| Crystal | Space group | Case | experiment | Method | Remark | Result |
|---|---|---|---|---|---|---|
| Sc3RuAl2 | P4/mmm | - | - | DFT-HSE06 | - | calculated band gap 0.0 eV |
| Ni5Au | P4/mmm | - | - | DFT-PBEsol | - | calculated band gap 0.0 eV |
| palladium diselenide | Pa-3 | at 4 GPa | PdSe2 (orthorhombic, Pbca): band gap = 0.4 eV (polycrystal, thermal gap, p-type) | DFT-HSE06 | - | calculated band gap 0.0 eV |
| Mo4GeSn3 | P-43m | - | - | DFT-HSE06 | - | net moment 1.0 μB/atom |
| BaCa2Br6 | P-31m | - | - | DFT-r2SCAN | - | lattice constant a 7.444 Å; lattice constant c 6.934 Å; density 3.478 g/cm³; mean distance to the nearest neighbour 2.934 Å; mean distance from Br to its 3 nearest neighbours 3.011 Å |
| ScSb3Se4S2 | Pm | - | - | HSE06+D3(BJ) | - | energy of formation -0.8 eV/atom |
| Ag2HgI4 | P-42m | - | - | DFT-PBEsol | - | hole mass (harmonic mean over directions) 0.442 m_e; shear modulus (Hill average) 6.14 GPa; Young's modulus (Hill average) 16.32 GPa; elastic constant C11 20.03 GPa; elastic constant C12 12.25 GPa |
| Si7C | P-4m2 | - | - | mBEEF | - | volume 17 Å³/atom |
| CsAsH2 | Cm | - | - | DFT-PBEsol | - | mean electron mass 1.59 m_e |
| MgZn2O3 | P-4m2 | - | - | DFT-r2SCAN | - | density 4.758 g/cm³; mean distance to the nearest neighbour 1.970 Å; lattice constant a 3.228 Å; lattice constant c 13.60 Å; mean distance from the O site to its 4 nearest neighbours 1.972 Å |
| YNb2Ru3 | P4/mmm | - | - | PET-OMat-S (machine-learned potential) | - | energy of formation -0.3 eV/atom |
| CaTiAu2Ge | I-4m2 | - | - | DFT-r2SCAN | - | density of states within about 0.2 eV of the Fermi level 0.537 states/eV per atom; Drude plasma energy (mean over directions) 3.179 eV; Drude plasma energy (in the basal plane) 3.184 eV; Drude plasma energy (along c) 3.170 eV; resistivity times mean free path, ρλ (mean over directions) 20.49 10⁻¹⁶ Ω m²; resistivity times mean free path, ρλ (in the basal plane) 20.50 10⁻¹⁶ Ω m² |
| hexagonal tungsten disilicide | P6222 | -1% biaxial strain in the (10-10) plane | - | DFT-PBEsol | - | energy relative to the unstrained cell 4.544 meV/atom; mean in-plane stress, positive in tension -5.553 GPa |
| ScTa5 | P-62m | - | - | OFR2 | - | volume 19 Å³/atom |
| Sn2PbSi | I-42d | +2% uniaxial strain along [110], other dimensions held | - | OFR2 | - | calculated band gap 0.0 eV |
| LaCu2InO4 | P-3m1 | +3% biaxial strain in the (0001) plane | - | SevenNet-0 (machine-learned potential) | - | energy relative to the unstrained cell 11.98 meV/atom; mean in-plane stress, positive in tension 3.751 GPa |
| ordered Cs0.8K0.2H | R-3m | - | - | DFT-HSE06 | - | calculated smallest direct gap 3.329 eV |
| In2Al2As3Sb | R3m | +3% uniaxial strain along [1-100], other dimensions held | - | PET-OMat-S (machine-learned potential) | without LO-TO splitting | top optical phonon 334 cm-1 |
| zirconium germanate | Cmmm | - | - | N12 | - | hole mass (harmonic mean over directions) 1.830 m_e; shear modulus (Hill average) 111.7 GPa; Young's modulus (Hill average) 286.6 GPa; Poisson's ratio (Hill average) 0.283; longitudinal speed of sound in a polycrystal 7.999 km/s |
| MgInAlSe2S2 | C2 | - | - | DFT-PBEsol | - | mean electronic relative permittivity 5.644; long-wavelength refractive index (mean over directions) 2.376 |
| SrSc2Se4 | Fd-3m | on the lattice of SrLu2Se4 | - | B1WC | - | calculated smallest direct gap 2.706 eV |
| WMoRu3Rh3 | Amm2 | - | - | DFT-HSE06 | - | energy of formation -0.3 eV/atom |
| TiCo4Cu3 | I4/mmm | - | - | PET-OMat-S (machine-learned potential) | - | volume 12 Å³/atom |
| ordered IrAsTe0.5Se0.5 | P21 | - | - | PET-OMat-S (machine-learned potential) | - | energy of formation -0.4 eV/atom |